Simulation summary

* Cd3HgF8 in Pm: r2SCAN+SOC energy of mixing from HgF2 and CdF2 in the Pnma structure 1.468 meV/atom